Simulation summary

When the (110) surface of La8AuZn2 [C2/m] (10.0 Å film) is calculated with PBEsol+D3(BJ), the near-Fermi-level density of states (DOS, window half-width ≈ 0.2 eV) is 1.425 states/eV per atom. When the (101) surface of Hf5Fe4Pd [P4/mmm] (9.1 Å film) is calculated with r2SCAN+rVV10, the near-Fermi-level density of states (DOS, window half-width ≈ 0.2 eV) is 0.649 states/eV per atom. We ran HSE06 on Pt3AuZn2 [P4/mmm] and found that its near-Fermi-level density of states (DOS, window half-width ≈ 0.2 eV) is 0.258 states/eV per atom. When ordered Sr0.5Ca1.5Zn(101) surface [P4/mmm, #123] (14.3 Å thick) is calculated with r2SCAN+D3(BJ)-ATM (remark: doubtful), the near-Fermi-level density of states (DOS, window half-width ≈ 0.2 eV) is 0.961 states/eV per atom. When the (110) surface of CaRhN [P4/mmm] (12.6 Å film) is calculated with GGA-PBEsol, the near-Fermi-level density of states (DOS, window half-width ≈ 0.2 eV) is 0.407 states/eV per atom. We ran MS-PBEl on MoTaAs2(10-10) surface [P-3m1, #164] (11.5 Å thick) and found that its near-Fermi-level density of states (DOS, window half-width ≈ 0.2 eV) is 0.514 states/eV per atom. When a (10-10) slab of AlCu2Ba (approximately 7 Å thick, indexed in the ordered unit cell, with Ag on the outermost Cu sites) is calculated with LDA (remark: doubtful), the near-Fermi-level density of states (DOS, window half-width ≈ 0.2 eV) is 0.552 states/eV per atom. We ran HSE06 on a (10-10) slab of EuMg2 (~11 Å thick, outermost Eu replaced by Sr) and found that its near-Fermi-level density of states (DOS, window half-width ≈ 0.2 eV) is 0.660 states/eV per atom, its spin polarisation of the electronic states near the Fermi level is 4.14 % and its largest local spin magnetic moment μ_spin is 7.146 μ_B. We ran HSE06 on the (100) surface of Pd3Au3Cu2 [Immm] (5.9 Å film) and found that its near-Fermi-level density of states (DOS, window half-width ≈ 0.2 eV) is 0.246 states/eV per atom. When AlTa2C [R3m, #160] is calculated with r²SCAN, the near-Fermi-level density of states (DOS, window half-width ≈ 0.2 eV) is 0.305 states/eV per atom and the average Fermi velocity is 6.085 10⁵ m/s. We ran HISS on Cu5Ag(010) surface [Amm2, #38] (6.6 Å thick) and found that its near-Fermi-level density of states (DOS, window half-width ≈ 0.2 eV) is 0.199 states/eV per atom. We ran r2SCAN+SOC on Ag8Ge(100) surface [I4/mmm, #139] (17.2 Å thick) and found that its near-Fermi-level density of states (DOS, window half-width ≈ 0.2 eV) is 0.287 states/eV per atom. When Pd3Te2(0001) surface [R32, #155] (10.6 Å thick) is calculated with SG4, the near-Fermi-level density of states (DOS, window half-width ≈ 0.2 eV) is 0.733 states/eV per atom. We ran GGA-PBEsol on FeLaSi2 [Cmcm, #63] and found that its near-Fermi-level density of states (DOS, window half-width ≈ 0.2 eV) is 0.580 states/eV per atom. We ran TM on the (001) surface of VNiGe [P21/m] (20.1 Å film) and found that its near-Fermi-level density of states (DOS, window half-width ≈ 0.2 eV) is 0.695 states/eV per atom. When alpha-Np(001) surface (8.3 Å thick) is calculated with LDA+SOC, the near-Fermi-level density of states (DOS, window half-width ≈ 0.2 eV) is 3.201 states/eV per atom.